DFT results

- amorphous phase of InGaZnO₄ (3 K/ps quench), Ga atom (bonded to 4 O; 3.83 Å from the defect) at an O vacancy holding one H (charge -1; as H on metal; the missing O was bonded to 3 In; nearest metals In at 1.9 Å, In at 1.9 Å, In at 2.0 Å, Zn at 2.9 Å and Ga at 3.5 Å): LAK on r2SCAN geometries (remark: such values missed their lab check; a learned potential made the glass; metals trap two of the electrons, and in HSE06 such forms are almost never as stable as charge +1; includes a lasting rearrangement of the glass) ⁷¹Ga quadrupolar coupling constant C_Q -17.7 MHz